Simulation summary

## zinc-blende AlP [No. 216]
DFT (PBEsol) results
mean electronic relative permittivity: 8.323
long-wavelength refractive index (mean over directions): 2.885
birefringence (extraordinary less ordinary index): 0.000
experiment: electronic permittivity 7.5 (sphalerite, derived from refractive index measurements), refractive index 2.97 (at the band-gap energy)

## zinc-blende GeC [No. 216]
DFT (PBEsol) results
mean electronic relative permittivity: 7.954
long-wavelength refractive index (mean over directions): 2.820
birefringence (extraordinary less ordinary index): 0.000

## ordered LiZn0.5Cd0.5P [No. 115]
DFT (PBE) results
remark: doubtful
mean electronic relative permittivity: 10.72

## LaYGa2O6 [No. 121]
DFT (PBEsol) results
mean electronic relative permittivity: 4.902

## Ba4TiSn3O12 [No. 229]
DFT (PBE) results
mean electronic relative permittivity: 5.117
long-wavelength refractive index (mean over directions): 2.262
birefringence (extraordinary less ordinary index): 0.000

## Sc2BiO4Cl [P4/mmm]
DFT (PBEsol) results
mean electronic relative permittivity: 4.455

## Al3BP4 [No. 215]
DFT-LDA results
remark: doubtful
mean electronic relative permittivity: 9.588
long-wavelength refractive index (mean over directions): 3.096

## ZrSnO4 [Cmmm]
DFT-LDA results
mean electronic relative permittivity: 4.666
long-wavelength refractive index (mean over directions): 2.160

## matlockite-type BaFCl
DFT (PBE) results
mean electronic relative permittivity: 2.923
long-wavelength refractive index (mean over directions): 1.710
birefringence (extraordinary less ordinary index): -0.012
experiment: refractive index 1.64 (tetragonal, single value)

## ordered Mg0.5Zn1.5Sn0.5Si0.5O4 [No. 160]
r²SCAN+D3(BJ)-ATM results
mean electronic relative permittivity: 3.849
long-wavelength refractive index (mean over directions): 1.962
birefringence (extraordinary less ordinary index): 0.019

## defect chalcopyrite ZnAl2Se4
DFT (PBEsol) results
mean electronic relative permittivity: 6.595
long-wavelength refractive index (mean over directions): 2.568
birefringence (extraordinary less ordinary index): 0.006

## ScYO3 [No. 161]
DFT-LDA results
mean electronic relative permittivity: 4.597
long-wavelength refractive index (mean over directions): 2.144
birefringence (extraordinary less ordinary index): -0.070